AlN (aluminium nitride) (P63mc, #186), wurtzite, (0001)[1-100] shear, all other stress components relaxed by r²SCAN => shear-induced dilatation at 21% shear strain -0.9 %, shear-induced dilatation at 24.5% shear strain -1.4 %, shear-induced dilatation at 28% shear strain -2.2 %, shear-induced dilatation at 31.5% shear strain -3.1 %, shear-induced dilatation at 35% shear strain -4.4 %
RuAl (ruthenium monoaluminide) (Pm-3m, #221), under uniaxial compression along [111], all other stress components relaxed by r²SCAN (remark: past the first instability in r2SCAN) => relative volume change at 24% compressive strain -12.1 %, relative volume change at 26% compressive strain -13.1 %, relative volume change at 28% compressive strain -14.3 %, relative volume change at 30% compressive strain -15.5 %
BAs (boron monoarsenide) (F-43m, #216), pure shear stress on the (111) plane in the [-1-12] direction by r²SCAN => shear-induced dilatation at 1.4% shear strain 0.0 %, shear-induced dilatation at 3.5% shear strain 0.0 %, shear-induced dilatation at 7% shear strain 0.1 %, shear-induced dilatation at 10.5% shear strain 0.2 %, shear-induced dilatation at 14% shear strain 0.4 %, shear-induced dilatation at 17.5% shear strain 0.6 %
WSi2 (tungsten silicide) (I4/mmm, #139), C11b crystal, stretched equibiaxially in the (001) plane, thickness unconstrained by r²SCAN (remark: past the first instability in r2SCAN) => relative volume change at 14% biaxial strain 25.9 %, relative volume change at 16% biaxial strain 29.5 %, relative volume change at 18% biaxial strain 32.8 %